Computed values

crystal, symmetry, system, theory, energy relative to the unstrained structure [meV atom⁻¹], average in-plane stress (σ_xx + σ_yy)/2 (tensile > 0) [GPa]
CdZnSe2, P3m1, -3.6% biaxial strain in the (0001) plane, PET-OMat-S+D3(BJ) (machine-learned potential), 20.79, -3.706
Ag7Cu, P4/mmm, +2% (110) biaxial strain, EAM (force field), 3.070, 1.407